Calculated properties

[PBE+U] TiZr2SiO8 (Cmm2, #35) (remark: doubtful): electron effective mass m* = 1.60 m0